Relaxed structures from a DFT study of these cases:
- cleavage on the (0001) plane of HfSe2 (P-3m1); 1T polytype
- the (0001) surface of HfSe2 (P-3m1); 1T polytype, cut between atomic planes 3.10 Å apart, with Se outermost on both sides

They can include metastable forms, forms that only their symmetry keeps from distorting, and reference structures, such as a clean host or a free molecule. Many lattices were held, and may come from another functional. Learned potentials proposed many of the starting structures, and made any amorphous part.

The crystal (HfSe2), relaxed in r2SCAN+rVV10 with the lattice free:
{"group": "P-3m1", "cell": {"a": 3.749, "c": 6.215}, "sites": [["Hf", "1a", 0, 0, 0], ["Se", "2d", "1/3", "2/3", 0.2508]]}

A slab (3 Hf and 6 Se atoms), relaxed in r2SCAN+rVV10 with the first 3 atoms held:
9
Lattice="3.7491 0 0 1.8746 3.2468 0 0 0 28" pbc="T T F"
Se 1.874 1.083 12.465
Hf 3.748 0.001 14.024
Se 3.748 2.165 15.583
Se 1.872 1.082 6.238
Hf 5.62 3.246 7.795
Se 3.746 2.164 9.353
Se 1.876 1.085 18.695
Hf 0.002 0.002 20.253
Se 3.751 2.167 21.81

The crystal (HfSe2), relaxed in rev-vdW-DF2 with the lattice free:
{"group": "P-3m1", "cell": {"a": 3.741, "c": 6.238}, "sites": [["Hf", "1a", 0, 0, 0], ["Se", "2d", "1/3", "2/3", 0.2524]]}

The crystal (HfSe2), relaxed in optB88-vdW with the lattice free:
{"group": "P-3m1", "cell": {"a": 3.764, "c": 6.266}, "sites": [["Hf", "1a", 0, 0, 0], ["Se", "2d", "1/3", "2/3", 0.2508]]}
